Computed values

aqueous cleavage of the Ti-N bond of Ti(NH2)3-NHTi(NH2)3 (a cluster model of a nitrogen-rich nitride of Ti) by water, hydrolysis in pure H₂O, 3 explicit waters in addition to the reactants by PBE0-D3(BJ)/SMD//B3LYP-D4 (remark: this method missed its lab check; includes the metal's uptake of water; the metal may hold too few waters; forms with a further bridge, which can be much lower, were left out) -> Gibbs free energy of the reactant complex relative to the separated reactants at 25 °C -321.4 kJ mol⁻¹, free energy change from the separate reactants to the Ti-N bond-breaking transition state at 25 °C -292.7 kJ mol⁻¹, G_rel of the product complex (25 °C, reference: infinitely separated reactants) -355.4 kJ mol⁻¹
gas-phase negative ion formation via e⁻ + RuOF2 → RuOF⁻ + F by PBE0-D3(BJ)//ωB97X-D3(BJ) (remark: not checked against measurements; a ground state's spin is unsure) -> thermochemical threshold at 0 K 2.04 eV
wurtzite GaN in P63mc, F on N's site next to a vacancy of Ga, net spin 2 μB at charge +1 and 1 μB at charge 0 by HISS (remark: the spin is unsure; from an extrapolated curve; such barriers missed their lab check, and real ones can be far lower) -> classical electron capture barrier at charge +1 from the configuration coordinate diagram 1.00 eV, Eb,p (classical, CC diagram, q = 0 before capture) 0.29 eV
amorphous InZnO_x (In/Zn = 1/1), In atom (bonded to 5 O; 3.94 Å from the defect) at an O vacancy (charge 0; the missing O was bonded to 1 In and 3 Zn; nearest metals Zn at 1.4 Å, Zn at 1.8 Å, Zn at 1.9 Å, In at 2.3 Å and Zn at 3.0 Å) by r2SCAN (remark: not checked against measurements; a learned potential made the glass; with the core hole its sign may differ) -> initial-state ΔBE(In 1s) vs. the In mean in the defect-free film 0.07 eV, initial-state contribution to the In 1s binding energy shift, referenced to the same atom with no defect present 0.04 eV
an O vacancy with added 2 F near the interface of amorphous HfO2 on amorphous InGaZn4O7, 1.0 Å into the amorphous HfO2 from interface 1 by HISS (remark: one site in one model; the defect moves or rebonds away from this site; a lower structure may be missing; not checked against measurements) -> passivation energy with respect to molecular F2 for EF at midgap of amorphous InGaZn4O7 (exothermic < 0) -4.33 eV, energy change on passivating with 2 HF and liberating H2 (negative if exothermic), EF at mid-gap of amorphous InGaZn4O7 1.75 eV
the gas-phase dissociative ionization e⁻ + Pt(OAc) → Pt⁺ + OAc + 2 e⁻ by CCSD(T)//ωB97X-D3(BJ) (remark: not checked against measurements; includes a large, rough spin-orbit shift) -> thermochemical threshold at 0 K 11.92 eV
bare Ru(0001), MoO2Cl2 adsorbed on a full inhibitor layer of acetic acid (bound by AcOH → C2H3O2* + ½ H2; 7.6 per nm²), less one molecule per cell,, 1.57 nm² cell, gas at 10 Pa by transition-state theory on rev-vdW-DF2//r2SCAN+rVV10 (remark: not checked against measurements; the adsorbed precursor is ionized, so this holds only at about one per cell; with estimated vibrations) -> log10 θ_mol,eq (fractional, non-reactive) at 400 °C -8.7
Ge, Si substitutional, charge state q = 0 by r2SCAN -> off-center displacement of Si 0.00 Å
amorphous SiO2 with 4.1×10¹⁴ OH/cm², reaction O-H* + MoO2Cl2 → O-MoO2Cl* + HCl at a full inhibitor layer of tris(dimethylamino)(methyl)silane (bound by SiMe(NMe2)3 + H* → SiC5H15N2* + C2H7N; 1.4 per nm²), at a gas pressure of 10 Pa, in a 1.45 nm² simulation cell by transition-state theory on HSE06-D3(BJ)//r2SCAN+rVV10 (remark: not checked against measurements; one patch of a glass that a learned potential made; the slab has a lower form; with estimated vibrations) -> Arrhenius parameter Ea for the rate constant from the adsorbed state at 400 °C 0.70 eV, log10[k(400 °C)/s⁻¹] for the adsorbed precursor state reacting 8.0, log10(k_rev/s⁻¹) at 400 °C 12.3, log10 of the reaction probability at 400 °C -5.2
bixbyite In2O3, Zn on the In site, charge +1, spin 1, on the In site with 6 O at a mean 2.19 Å, about C2 symmetry, nucleus: In with 6 O at 2.11 to 2.25 Å, 4.36 Å from the atom with the most spin, mean of 2 alike by PBEsol on HSE06 geometries (remark: a lower, rearranged state exists) -> ¹¹⁵In nuclear quadrupole coupling constant -134 MHz, site spin magnetisation (Voronoi-cell integration) 0.000 electrons
zinc-blende AlP, B on the P site, defects of charge -2 at 1×10²⁰ cm⁻³, 300 K, single-mode relaxation time approximation, no scattering by free electrons or holes by r2SCAN + T-matrix and Boltzmann transport (remark: this method missed its lab check on dopants that give free carriers; the defect's scattering is probably a little low) -> upper cutoff frequency for 50% of the cumulative phonon thermal conductivity 2.8 THz, cutoff phonon mean free path for 50% accumulation of κ_lat 240 nm
gas-phase dissociative ionization e⁻ + 2-C5F8 → CF3CCCF2 + CF3⁺ + 2 e⁻, parent molecule: octafluoro-2-pentyne by B2GP-PLYP-D3(BJ)//ωB97X-D3(BJ) (remark: this method's mean absolute error is over its lab check's limit) -> thermochemical threshold at 0 K 12.63 eV
interstitial O2 molecule in amorphous In-Ga-Zn oxide (In:Ga:Zn = 3:1:1), charge -2, as a peroxide ion, with O bonded to In at 2.24 Å, In at 2.31 Å, and O bonded to Ga at 2.03 Å, In at 2.14 Å, In at 2.40 Å by r2SCAN (remark: a learned potential made the glass) -> O–O bond length 1.488 Å, highest local vibrational mode frequency of the defect (harmonic, frozen host) 882 cm-1, average Bader charge of those O atoms -0.71 e
thermal ALD of NbSi2 on its own Si-terminated (10-12) face with Nb(N(CH3)2)5 in the first half-cycle and SiH2Cl2 in the second, doses: 10 Pa for 2 s then 100 Pa for 10 s, with 5 s purges by a mean-field microkinetic model on RPBE//rev-vdW-DF2 (worse than guessing on published processes) (remark: this model missed its lab check; growth from the precursor alone may be false; the model has no sink for the precursor's carbon, so any that stays limits growth; some by-products' volatility is assumed; saturation is unsure, as dense layers rebuild the surface; no growth of NbSi2; that may be false, as this functional puts deposition too far uphill) -> net Nb gain per ALD cycle at a substrate temperature of 100 °C 0.00 atoms/nm², net Si gain per ALD cycle at a substrate temperature of 100 °C 0.00 atoms/nm², net Nb gain per ALD cycle at a substrate temperature of 200 °C -0.0054 atoms/nm², net Si gain per ALD cycle at a substrate temperature of 200 °C -0.011 atoms/nm², net Nb gain per ALD cycle at a substrate temperature of 300 °C 0.00 atoms/nm², net Si gain per ALD cycle at a substrate temperature of 300 °C 0.00 atoms/nm²
lanthanum- and aluminum-doped Pca2_1 Hf0.5Zr0.5O2 with the two dopants on 3.12% and 3.12% of the cation sites respectively and 1.56% of the O sites vacant for charge compensation, stress-free, one Hf15Zr15LaAlO63 SQS, homogeneous ferroelectric reversal, oxygen shifting across the cation planes via the Pbcm phase by PBEsol (remark: the same calculation in r2SCAN+rVV10 missed its lab check; real films switch at far lower fields) -> intrinsic coercive field for forward switching, from the steepest slope of the energy path 17.2 MV/cm, backward intrinsic coercive field (maximum-slope estimate from the switching path) 15.2 MV/cm
isolated neutral Al–Hf atom pair, lowest electronic state found, unrestricted calculation by scalar-relativistic r2SCAN -> number of spin-up minus spin-down electrons with the atoms 0.25 Å apart 3, number of spin-up minus spin-down electrons with the atoms 0.3 Å apart 1, number of spin-up minus spin-down electrons with the atoms 0.35 Å apart 3, number of spin-up minus spin-down electrons with the atoms 0.4 Å apart 3, number of spin-up minus spin-down electrons with the atoms 0.45 Å apart 3, number of spin-up minus spin-down electrons with the atoms 0.5 Å apart 3